Computed values

* amorphous SiO$_2$ surface bearing 4.1 OH groups per nm², reaction [C2H3O2]* + HfCp(NMe2)3 → NMe2* + [C2H3O2]Hf(C5H5)(NMe2)2 (HfCp(NMe2)3 = (cyclopentadienyl)tris(dimethylamido)hafnium) at a full inhibitor layer of acetic acid (bound by AcOH + OH* → C2H3O2* + H2O; 3.4 per nm²), less one molecule per cell,, 1.45 nm² supercell, gas pressure 10 Pa: transition-state theory on HSE06-D3(BJ)//r2SCAN+rVV10 (remark: not checked against measurements; an unconfirmed saddle; one patch of a glass that a learned potential made; the slab has a lower form; with estimated vibrations) decadic logarithm of the rate coefficient in s⁻¹ for reaction out of the adsorbed state at 250 °C -2.1